When unstrained Nb3Sn (A15, Pm-3n) is measured, the band gap is 0 eV (a metal, no gap).
Q: What does LDA give for A15 Nb3Sn (Pm-3n) (+0.5% biaxial strain in the (001) plane)?
A: The calculated band gap is 0.00 eV.

Experiment gives ZnGeN2 (orthorhombic, Pna21) a band gap of 3.3 eV (direct).
Q: What does PBE0@PBE give for zinc germanium nitride (R-3m, no. 166)?
A: The calculated band gap is 2.62 eV.

Task: estimate the GFN1-xTB (tight binding) result for B3N2P (I-4m2, no. 119) (under biaxial strain of +2% in the (100) plane, other dimensions fixed).
Answer: calculated band gap 2.96 eV

Task: estimate the GFN1-xTB (tight binding) result for B2NP (I-42d, no. 122) (under biaxial strain of +1.5% in the (110) plane).
Answer: calculated band gap 2.98 eV

Q: What does GLLB-SC give for Al3P2Sb (I-4m2, no. 119)?
A: The calculated band gap is 1.85 eV.

Task: estimate the LDA result for B4MgTi (Pmmm, no. 47).
Answer: calculated band gap 0.00 eV

Task: estimate the GGA-PBEsol result for CN3SiTi3 (P4mm, no. 99).
Answer: calculated band gap 0.00 eV

Q: What does GGA-PBEsol give for GaInPSb (P4mm, no. 99)?
A: The calculated band gap is 0.00 eV.

Measurements on SnS2 (P-3m1) at ambient pressure find a band gap of 2.17 eV.
Task: estimate the HSE06 result for 2H-tin(IV) sulfide (at 0.5 gigapascals).
Answer: calculated band gap 2.01 eV

Measurements on ZnSe (zincblende, F-43m) at ambient pressure find a band gap of 2.82 eV (0 K).
Task: estimate the GW (G₀W₀@PBEsol) result for cubic zinc(II) selenide (at 1 gigapascals).
Answer: calculated band gap 2.41 eV

Q: What does GGA-PBEsol give for GaAl2PAs2 (P3m1)?
A: The calculated band gap is 1.17 eV.

Q: What does LDA give for antifluorite sodium selenide (under uniaxial strain of +3% in the [001] direction)?
A: The calculated band gap is 1.98 eV.